DFT results

Crystal, Case, Functional, Remark, Result
amorphous In-Ga-Zn-O (In:Ga:Zn = 5:1:3), "O atom (bonded to 4 In at 2.10 to 2.28 Å), quenched, defect-free, sample ID 3", DFT-r2SCAN, such values missed their lab check; a learned potential made the glass, quadrupole coupling C_Q of ¹⁷O -2.89 MHz; field-gradient asymmetry η 0.22
the gas-phase reaction Al(iPr-amd)I2 → Al(CH3)I2 + CH3CH(CH3)NCNCH(CH3)CH3, "iPr-amd: N,N'-diisopropylacetamidinate", RPBE//PBE0-D3(BJ), not checked against measurements, reaction enthalpy at 298 K 190.8 kJ/mol
Si-Ge bond breaking by HF2⁻(aq) in SiGe modeled as a SiH(GeH3)(OH)-GeH3 cluster, "3 added explicit waters, c(etchant) = 1 mol/L, along the associative path", ωB97M-V/SMD//B3LYP-D4, this method missed its lab check, "Gibbs energy of the reactant complex relative to the separated reactants (25 °C) 19.0 kJ/mol; Gibbs energy of the first transition state relative to the separated reactants (Si-F forms, 25 °C) 46.6 kJ/mol; Gibbs energy of the first intermediate relative to the separated reactants (adduct, 25 °C) 34.3 kJ/mol; Gibbs energy of the second transition state relative to the separated reactants (Si-Ge breaks, 25 °C) 45.3 kJ/mol; Gibbs energy of the second intermediate relative to the separated reactants (with the bond broken and a new group on the center, 25 °C) 39.9 kJ/mol; Gibbs energy of the third transition state relative to the separated reactants (Si-F forms, 25 °C) 47.0 kJ/mol"
iron–iodine neutral-atom pair in isolation, "lowest-energy state found, with respect to the isolated atoms", scalar-relativistic CCSD(T), "not checked against measurements; less sure, as one determinant describes the pair poorly", interaction energy (1.2 Å apart) 69.63 eV; interaction energy (2.2 Å apart) -1.546 eV
gaseous POI, name: iodooxophosphorus, ωB97X-D3(BJ), -, zero-point energy 0.121 eV
reaction Ir(EtCp)(chd)* → Ir(EtCp)* + chd* on Ir(211), "chd: 1,3-cyclohexadiene", harmonic transition-state theory on rev-vdW-DF2, this method missed its lab check on barriers; no saddle was found on the path, "log10 of the forward rate constant in s⁻¹ (200 °C) 6.0; log10 of the forward rate constant in s⁻¹ (300 °C) 7.5; log10 of the forward rate constant in s⁻¹ (400 °C) 8.5; log10 of the backward rate constant in s⁻¹ (300 °C, per site at unit coverages) -5.8; log10 of the reaction probability per collision from the gas (300 °C) 0.0"
pristine W(110), "reaction MoCl5 → MoCl4* + Cl* at a full inhibitor layer of benzenethiol (bound by PhSH → C6H5* + S* + ½ H2; 2.0 per nm²), less one molecule per cell,, 1.48 nm² supercell", r2SCAN+rVV10, "not checked against measurements; from a constrained structure, not a true saddle", "transition-state energy (relative to the separated reactants) -5.67 eV; shift of the transition-state energy by the inhibitor (inhibited less uninhibited surface, each at its best site) 1.09 eV"
amorphous In-Ga-Zn-O (In:Ga:Zn = 4:2:3), "Ga atom (neighbours O at 1.80, 1.84 and 1.93 Å; H at 1.58 Å; nearest metal Zn at 2.95 Å; 1.58 Å from the defect) at an O vacancy holding one H (charge +1; as H on metal; the missing O was bonded to 1 In, 1 Ga and 2 Zn; nearest metals Ga at 1.7 Å, Zn at 2.1 Å, In at 2.5 Å, Zn at 2.8 Å and Zn at 3.5 Å)", DFT-r2SCAN, "not checked against measurements; a learned potential made the glass; without the cell's charged background, about 0.2 eV higher per unit of positive charge; with the core hole its sign may differ", initial-state Ga 1s binding-energy shift (relative to its element's mean in the defect-free film) 0.55 eV; initial-state Ga 1s binding-energy shift (relative to the same atom without the defect) 0.59 eV